Simulation summary

When Mo2GaC MAX phase (P63/mmc) (+0.75% uniaxial strain along [11-20]) is calculated with TM, the volume is 13.2 Å³/atom.